First-principles data

According to SCAN, the point defect Ge(Ga) (site 2 of 2) in zinc selenogallate [I-4, no. 82] (biaxial ε∥ = +3% on (001), 25% Ge) has a calculated widest gap near the Fermi level of 0.688 eV and a calculated gap between filled and empty levels of 0.000 eV. Experiment gives undoped ZnGa2Se4 (defect chalcopyrite, I-4) a band gap of 2.2 eV (298 K, approximate).